Computed values

Crystal; Space group; System; Method; Remark; Result
the gas-phase dissociative ionization e⁻ + AlMe2(tBu) → AlMe2⁺ + tBu + 2 e⁻; -; -; ωB97M-V//ωB97X-D3(BJ); not checked against measurements; thermochemical threshold energy at 0 K 9.03 eV
CCHCHCC(C)O adsorbed on Ir(211); -; -; rev-vdW-DF2; -; "shortest bond from adsorbate C to surface Ir 1.96 Å; longest C-C bond length within the adsorbate 1.51 Å; C-H bond length within the adsorbate 1.09 Å; C-O bond length within the adsorbate 1.22 Å"
gaseous WCpH2; -; name: (cyclopentadienyl)dihydridotungsten; B2GP-PLYP-D3(BJ)//ωB97X-D3(BJ); not checked against measurements; anion vertical detachment energy 1.17 eV
CaF2; Fm-3m; glide on (111) with slip vector 1/2[1-10], glide plane in the 1.57 Å interlayer gap; r2SCAN; -; slip vector length 3.846 Å
cleavage of the Si–O bond of Si(OH)3-OH by H3PO4 in the presence of H3O⁺ in water; -; 1 M pre-complexed etchant, +3 explicit H2O, associative route; ωB97M-V/SMD//B3LYP-D4; this method missed its lab check; "electronic energy of the reactant complex relative to the separated reactants -45.8 kJ/mol; electronic energy of the first transition state relative to the separated reactants (Si-O forms) 3.1 kJ/mol; electronic energy of the intermediate relative to the separated reactants (adduct) -23.8 kJ/mol; electronic energy of the second transition state relative to the separated reactants (Si-O breaks) -20.6 kJ/mol; electronic energy of the product complex relative to the separated reactants -46.7 kJ/mol"
Ga and La co-doped wurtzite AlN (12.5% and 12.5% of cation sites, respectively); -; zero stress, one Al36Ga6La6N48 special quasirandom structure (SQS), single-domain; HSE06; not checked against measurements; "elastic constant C11 303 GPa; elastic constant C12 129 GPa; elastic constant C13 107 GPa; elastic constant C33 308 GPa; elastic constant C44 85 GPa"
the reaction RuF* → Ru* + F* on Ru(0001); -; -; harmonic transition-state theory on optB88-vdW//rev-vdW-DF2; the same calculation in rev-vdW-DF2 missed its lab check on barriers; "log10 of the forward rate constant in s⁻¹ (200 °C) 1.3; log10 of the forward rate constant in s⁻¹ (300 °C) 3.3; log10 of the forward rate constant in s⁻¹ (400 °C) 4.7; log10 of the backward rate constant in s⁻¹ (300 °C, per site at unit coverages) 9.4"
amorphous HfO2 with 6.7 OH per nm²; -; "reaction O-H* + HfCp2Me2 → O-Hf(C5H5)Me2* + CpH (HfCp2Me2 = bis(cyclopentadienyl)dimethylhafnium) at a full inhibitor layer of acetic acid (bound by AcOH + OH* → C2H3O2* + H2O; 6.7 per nm²), less one molecule per cell,, 1.19 nm² cell"; optB88-vdW//r2SCAN+rVV10; "not checked against measurements; a surface atom is drawn up, over an unknown barrier; from a constrained structure, not a true saddle; one patch of a glass that a learned potential made"; "transition-state energy (relative to the separated reactants) 1.50 eV; activation barrier (from the adsorbed state) 2.42 eV; shift of the transition-state energy by the inhibitor (inhibited less uninhibited surface, each at its best site) 1.59 eV"